Simulation summary

compound, case, method, remark, ΔE_mix vs. isostructural 2D InGaS2 and 2D InGaSe2 [meV per atom]
Ga2In2SeS3, 2D sheet, PBEsol+D3, doubtful: it includes the strain energy of another functional's geometry, 10.00